First-principles data

* hexagonal Cs2W3O9(TeO3) [P6_3]: r²SCAN largest e_33 over all crystal orientations 0.89 C/m2, highest longitudinal piezoelectric charge constant 23.2 pC/N, largest g_33 over all crystal orientations 207.4 mV m/N, max. piezoelectric shear coefficient d_shear 34.0 pC/N, d_h 15.0 pC/N, max. k_t² 15.4 %